{"formula": "Ba3PAs", "sg": "No. 65", "case": "Se on the As site (4-fold site), 1 in 6", "xc": "DFT (PBEsol)", "remark": "doubtful: it relaxed to a cell whose proportions differ from the given one's by over 8%", "substitution energy [eV]": -1.3}
{"formula": "BaIr2", "sg": "P4332", "xc": "r2SCAN meta-GGA", "volume [Å³/atom]": 26}
{"formula": "Sn4Cu3MgCa2", "sg": "No. 21", "case": "Ni on the Cu site (8-fold site), 1 in 9", "xc": "rMS-RPBEl", "remark": "doubtful: it includes the strain energy of another functional's geometry", "substitution energy [eV]": 0.1}
{"formula": "Al2NiIr2Ru3", "case": "slab model of the (110) surface, about 8 Å thick (on the ordered crystal's own axes), with Ga for the outermost Al", "xc": "DFT (PBEsol)", "density of states within about 0.2 eV of the Fermi level [states/eV per atom]": 1.034}
{"formula": "Y5SiSe4", "sg": "No. 87", "xc": "MACE-MPA-0 (machine-learned potential)", "remark": "without LO-TO splitting", "highest zone-center phonon frequency [cm-1]": 308}
{"formula": "YScIn2N4", "sg": "P4mm", "xc": "HSE06 hybrid DFT", "volume [Å³/atom]": 13}
{"formula": "PtIrLa3", "sg": "No. 12", "case": "(001) face, 9.4 Å film", "xc": "HSE06 hybrid DFT", "remark": "doubtful: it includes the strain energy of another functional's geometry", "surface energy [J/m2]": 0.5}
{"formula": "TiAlSiN", "sg": "No. 186", "case": "(11-20) face, 5.7 Å film", "xc": "DFT (PBEsol)", "remark": "doubtful: the cells may differ in a second way, such as a distortion that only some of them made, so their differences needn't come from the stated change", "surface energy [J/m2]": 1.0}
{"formula": "Y4BiTe3", "sg": "Cmmm", "case": "neutral Bi vacancy, 32-atom cell, from the pure elements", "xc": "DFT-LDA", "remark": "doubtful: it includes the strain energy of another functional's geometry", "formation energy [eV]": 3.7}
{"formula": "pyrochlore In2Si2O7", "case": "Ga on the In site, 1 in 8", "xc": "optPBE-vdW", "remark": "doubtful: it includes the strain energy of another functional's geometry", "substitution energy [eV]": -0.4}
{"formula": "Na2PtS2", "sg": "Immm", "case": "(010) surface, 13.2 Å film", "xc": "HISS+SOC", "calculated band gap [eV]": 2.0}
{"formula": "HfV2MgO6", "sg": "No. 146", "xc": "HSEsol", "calculated gap between filled and empty levels [eV]": 2.132, "largest spin moment on one atom [μB]": 1.662}
{"formula": "PtK2H4", "sg": "No. 136", "case": "(100) face, 11.1 Å film", "xc": "MS2", "electron affinity [eV]": 1.5}
{"formula": "NiCoIn2Sb2", "sg": "No. 160", "xc": "MACE-MPA-0 (machine-learned potential)", "lowest optical phonon at the zone centre (negative if imaginary) [cm⁻¹]": 71.37}
{"formula": "Ca4Pd3PtIn2", "sg": "P1", "xc": "PET-OMAD-S (machine-learned potential)", "bulk modulus [GPa]": 66}
{"formula": "Zn6S5Se", "sg": "No. 5", "case": "neutral S vacancy (site 3 of 3), 36-atom cell, from the pure elements", "xc": "r2SCAN meta-GGA", "formation energy [eV]": 4.0}
{"formula": "D011 Al3Ni", "case": "(001) face, 9.6 Å film", "xc": "r2SCAN meta-GGA", "density of states within about 0.2 eV of the Fermi level [states/eV per atom]": 0.310}
{"formula": "SrHOI", "sg": "No. 62", "case": "(010) face, 6.3 Å film", "xc": "HSE12+SOC", "ionization energy [eV]": 5.9}
{"formula": "Ti5Pt", "sg": "Cmmm", "xc": "vdW-DF-cx", "remark": "doubtful: it includes the strain energy of another functional's geometry", "formation energy [eV/atom]": -0.4}
{"formula": "TiHfS4", "sg": "No. 11", "case": "neutral S vacancy (next to 2 Hf and 1 Ti), 36-atom cell", "xc": "rVV10", "remark": "doubtful: the moment doesn't fit the electron count, so bands are partly filled on this k-mesh", "net spin moment of the cell [μB]": 1.78, "largest spin moment on one atom [μB]": 0.265}
{"formula": "Heusler TiCo2Al", "sg": "Fm-3m", "case": "(110) surface, 8.1 Å film", "xc": "WC", "net magnetic moment [μB/atom]": 0.0}
{"formula": "HfMg2O4", "sg": "No. 12", "xc": "HSE06 hybrid DFT", "density [g/cm³]": 5.458, "mean distance to the nearest neighbour [Å]": 1.975, "lattice constant a [Å]": 10.98, "lattice constant b [Å]": 3.289, "lattice constant c [Å]": 5.117, "β of the conventional cell [°]": 106.5}
{"formula": "Hf6GeAs2", "sg": "No. 157", "case": "Zr on the Hf site (12-fold site), 1 in 18", "xc": "DFT (PBEsol)", "substitution energy [eV]": -0.1}
{"formula": "β-InSe", "sg": "No. 194", "case": "Te on the In site, 1 in 16", "xc": "MACE-MPA-0+D3(BJ) (machine-learned potential)", "remark": "doubtful", "substitution energy [eV]": 1.9}